Simulation summary

When Ga2AlB2P5 (space group R3m) (R3m order with 36% unlike pairs) is calculated with PBEsol, the formation energy per atom is -0.2 eV atom⁻¹.
We ran LDA on MgCd₃Zn₂S₆ (space group P3m1, no. 156) ((112̄0) in-plane biaxial strain of -3%) and found that its conduction-band effective mass is 0.16 m₀.
When Ga₇P₅Sb₂ (space group R3m, no. 160) ((101̄0) in-plane biaxial strain of +1.5%) is calculated with HSE06, the calculated direct gap E_g,dir is 0.239 eV.
When Rh₈Cu (space group I4/mmm, no. 139) is calculated with SevenNet-l3i5 (machine-learned potential), the cell volume per atom is 14 A^3/atom.
We ran rVV10 on FePb₂C₆P₆ (space group P3̄, no. 147) and found that its formation energy per atom is 0.9 eV atom⁻¹.
When YLuC₃N₆ (space group Cm, no. 8) is calculated with PBEsol, the calculated energy band gap is 2.3 eV.
When Ca₃Ni₂O₆ (space group R3̄c, no. 167) is calculated with PBEsol (remark: doubtful), the conduction-band effective mass is 2.18 m₀.
When TaNbCo₄ (space group P6₃mc, no. 186) (moments aligned ferromagnetically) is calculated with PBEsol (remark: doubtful), the magnetic moment is 0.1 μ_B/atom.
When quartz-type germanium(IV) oxide ([0001] axis strained uniaxially by -2%) is calculated with PBEsol (remark: doubtful), the hole effective mass m_h* harmonically averaged over directions is 4.228 m₀.
When Ti₂Ta₅ (space group I4/mmm, no. 139) is calculated with EAM (force field), the K_0 is 158 GPa.
We ran PBEsol on Sc₂CuAgO₄ (space group C2/m, no. 12) (at 1.5 GPa) and found that its cell volume per atom is 13 A^3/atom.
We ran HSE06 on HfMoW2Si4 (space group Pmmm) (remark: doubtful: it includes the strain energy of another functional's geometry) and found that its formation energy per atom is 0.0 eV atom⁻¹.
We ran PBEsol on V2MoSi5C8 (space group R3m) and found that its formation energy per atom is 0.0 eV atom⁻¹.
We ran PET-OMat-S (machine-learned potential) on Ti2V2Si4As3P (space group I4mm) and found that its lowest optical-branch frequency at the BZ center (negative for an imaginary mode) is 120.3 cm-1.
We ran GW (G0W0 from PBEsol) on NiAs-type NbS (space group P63/mmc) (-3% uniaxial strain along [1-100]) and found that its DOS near E_F (about ±0.2 eV) is 0.658 states/eV per atom and its average Fermi velocity is 5.649 10⁵ m/s.
When BeCN₂ (space group I4̄2d, no. 122) is calculated with BEEF-vdW, the cell volume per atom is 10 A^3/atom.
We ran PBEsol on V₃Ru₂ (space group C2/m, no. 12) and found that its DOS near E_F (about ±0.4 eV) is 0.936 states/eV per atom, its polycrystalline shear modulus in the Voigt-Reuss-Hill approximation is 123.2 GPa, its VRH Young's modulus is 319.6 GPa, its highest Gamma-point phonon wavenumber of the calculated cell is 304.1 cm-1, its Poisson's ratio (Voigt–Reuss–Hill average) is 0.297 and its isotropic aggregate V_P is 6.866 km/s.
When CuAu-ordered Ga₂PAs ((001) in-plane biaxial strain of -2%) is calculated with r2SCAN+rVV10, the cell volume per atom is 21 A^3/atom.
We ran HSE06 on Pb₄Cu₄TeSSe₄ (space group P1̄, no. 2) ((100) in-plane biaxial strain of -2.4%) and found that its calculated direct gap E_g,dir is 0.779 eV.
We ran TM on C₁₀H₈I₂N₂Pt (space group C2/c, no. 15) (at 6 GPa) and found that its calculated direct gap E_g,dir is 1.409 eV.
When TiHf₂S₅Se (space group Cm, no. 8) is calculated with r2SCAN+rVV10, the hole effective mass m_h* harmonically averaged over directions is 0.299 m₀.
When Sc₃GaAl₂N₆ (space group Cm, no. 8) ([001] axis strained uniaxially by +0.8%) is calculated with BLYP, the conduction-band effective mass is 0.85 m₀.
When AgHgPS₂O₂ (space group C2, no. 5) is calculated with r2SCAN, the cell volume per atom is 20 A^3/atom.
We ran PBEsol on Cs4RbCuSb2 (space group R-3m) (+2% uniaxial strain along [1-100], other dimensions held) (remark: doubtful) and found that its hole effective mass m_h* harmonically averaged over directions is 0.845 m₀.
We ran BEEF-vdW on Ba3Ga4Ge2 (space group C2/m) (+1.5% biaxial strain in the (001) plane) and found that its DOS near E_F (about ±0.2 eV) is 0.434 states/eV per atom.
When nickel digermanide (space group Cmce, no. 64) ((010) in-plane biaxial strain of +2%) is calculated with optB88-vdW, the calculated energy band gap is 0.0 eV.
We ran PBEsol on YPdSi (space group P6₃/mmc, no. 194) and found that its lowest optical-branch frequency at the BZ center (negative for an imaginary mode) is 56.56 cm-1.
When Zn₆Hg₂S₆TeSe (space group Imm2, no. 44) ((001) in-plane biaxial strain of -0.8%) is calculated with r2SCAN, the calculated energy band gap is 1.0 eV.
When Sc3Pd4Zn2 (space group C2/m) is calculated with HSE06, the calculated energy band gap is 0.0 eV.
When InAlO₃ (space group R3c, no. 161) is calculated with PBEsol, the formation energy per atom is -2.3 eV atom⁻¹.
We ran HSE06 on Al₆MoO₁₂ (space group R3̄, no. 148) (remark: doubtful) and found that its conduction-band effective mass is 6.12 m₀.
We ran PBEsol on CoAg₆Al (space group P4/mmm, no. 123) and found that its a is 3.985 angstrom, its c is 7.887 angstrom, its density ρ is 9.721 g/cc, its nearest-neighbor distance averaged over all atoms is 2.788 angstrom, its shortest Al nearest-neighbour distance is 2.818 angstrom and its longest Al–neighbour distance in the first coordination sphere is 2.828 angstrom.